Computed values

NMe3 adsorbed on bare θ-TaN(0001), ending in Ta (coverage 1.12 per nm², intact) was studied in r2SCAN+rVV10 (remark: the surface is metastable, as it has a lower form), where its length of the shortest adsorbate-to-surface N-Ta bond equals 2.41 Å and its largest C-N bond length change upon adsorption equals 0.033 Å.

Si(CH3)3N(CH3)2(ads) on clean Ta(110) (coverage 0.81 per nm², intact) was studied in rev-vdW-DF2, where its length of the shortest adsorbate-to-surface N-Ta bond equals 2.44 Å.